Simulation summary

Within DD-r²SCANH, ordered MgTe0.5S0.5 (No. 6) is found to have a calculated electronic band gap of 3.78 eV.
Within DFT (r2SCAN), Al5Ru (No. 164) (remark: without LO-TO splitting) is found to have a top zone-centre optical mode of 361 1/cm.
PtRh2Ru (No. 139) was studied in AM05, where its electronic density of states near the Fermi level (within about 0.2 eV) equals 1.093 states/eV per atom and its average vF equals 4.748 10⁵ m/s.
Within DFT (r2SCAN), ZnCu2GeTe3S (No. 8) (+1.2% uniaxial strain along [010]) is found to have a distance from S to its farthest first-shell neighbor of 2.390 angstrom and an average Poisson strain of -0.343 %.